[r2SCAN] Ti-Nb-Ru compound Ti3NbRu4 (P4/mmm, no. 123), neutral V_Ti (site 1 of 2), 32-atom host supercell: average outward displacement of the defect's nearest neighbors = 0.013 angstrom, largest atomic shift in the host crystal = 0.120 angstrom
[HSE06] Na4TlI5 (Immm), (010) surface, 6.6 Å film: γ_surf = 0.06 J/m²
[HSE06+D3(BJ)] tungsten tin sulfide W4SnS10 (Cm, no. 8): calculated energy gap = 0.21 eV
[r²SCAN+SOC] hafnium titanium antimonide Hf3Ti2Sb3 (P6_3/mcm, no. 193), neutral Sb_Ti, vs. pure elements, 32 atoms/cell (remark: doubtful: it includes the strain energy of another functional's geometry): formation enthalpy = 3.60 eV